Simulation summary

When Pb₅Bi₂O₄F₈ [No. 139] is calculated with DD-r2SCANH with spin-orbit coupling, the E_g^dir − E_g (DD-r2SCANH) is 0.11 eV. We ran DD-r2SCANH with spin-orbit coupling on ordered Cs₀.₅K₂Li₀.₅Sb [No. 194] and found that its E_g^dir − E_g (DD-r2SCANH) is 0.00 eV. We ran DD-r2SCANH on Ca₃AlN₃ [No. 14] and found that its E_g^dir − E_g (DD-r2SCANH) is 0.13 eV. We ran DD-r2SCANH on huntite-type NdAl₃(BO₃)₄ (remark: 4f levels left out) and found that its E_g^dir − E_g (DD-r2SCANH) is 0.11 eV. When RbAlSiTe₄ [No. 23] is calculated with DD-r2SCANH with spin-orbit coupling, the E_g^dir − E_g (DD-r2SCANH) is 0.00 eV. We ran DD-r2SCANH with spin-orbit coupling on In2GaAlO6 [P-6m2] and found that its E_g^dir − E_g (DD-r2SCANH) is 0.31 eV. When ZnGa₂TiN₄ [No. 156] is calculated with DD-r2SCANH with spin-orbit coupling, the E_g^dir − E_g (DD-r2SCANH) is 0.21 eV. We ran DD-r2SCANH with spin-orbit coupling on SrThN₂ [No. 166] and found that its E_g^dir − E_g (DD-r2SCANH) is 0.00 eV. We ran DD-r2SCANH with spin-orbit coupling on CsAs2F7 [C2] and found that its E_g^dir − E_g (DD-r2SCANH) is 0.02 eV. We ran DD-r2SCANH on KF [No. 225] and found that its E_g^dir − E_g (DD-r2SCANH) is 0.00 eV. When tetragonal LiBO₂ is calculated with DD-r2SCANH, the E_g^dir − E_g (DD-r2SCANH) is 0.03 eV. We ran DD-r2SCANH with spin-orbit coupling on K3BaHTe2 [I4mm] and found that its E_g^dir − E_g (DD-r2SCANH) is 0.00 eV. When SrTa₂V₂O₁₁ [No. 8] is calculated with DD-r2SCANH with spin-orbit coupling, the E_g^dir − E_g (DD-r2SCANH) is 0.00 eV. We ran DD-r2SCANH with spin-orbit coupling on monoclinic K₂TeBr₆ and found that its E_g^dir − E_g (DD-r2SCANH) is 0.15 eV. We ran DD-r2SCANH with spin-orbit coupling on ordered PbBr₀.₅Cl₁.₅ [No. 160] and found that its E_g^dir − E_g (DD-r2SCANH) is 0.06 eV. When LiCuGa₂Te₄ [No. 82] is calculated with DD-r2SCANH with spin-orbit coupling, the E_g^dir − E_g (DD-r2SCANH) is 0.00 eV. When Sr3ZnTa2O9 [P-3m1] is calculated with DD-r2SCANH with spin-orbit coupling, the E_g^dir − E_g (DD-r2SCANH) is 0.31 eV. We ran DD-r2SCANH on S₃O₈ [No. 1] and found that its E_g^dir − E_g (DD-r2SCANH) is 0.22 eV. We ran DD-r2SCANH on Mg₃ScO₃N [No. 123] and found that its E_g^dir − E_g (DD-r2SCANH) is 0.00 eV. When MoO3 [R3c] is calculated with DD-r2SCANH with spin-orbit coupling, the E_g^dir − E_g (DD-r2SCANH) is 0.08 eV. We ran DD-r2SCANH with spin-orbit coupling on LiLa₂SbO₆ [No. 12] and found that its E_g^dir − E_g (DD-r2SCANH) is 0.33 eV. We ran DD-r2SCANH with spin-orbit coupling on chalcopyrite AgAlS2 [I-42d] and found that its E_g^dir − E_g (DD-r2SCANH) is 0.01 eV. When La₂O(CN₂)₂ [No. 15] is calculated with DD-r2SCANH with spin-orbit coupling, the E_g^dir − E_g (DD-r2SCANH) is 0.23 eV. When CuI [No. 129] is calculated with DD-r2SCANH with spin-orbit coupling, the E_g^dir − E_g (DD-r2SCANH) is 0.00 eV.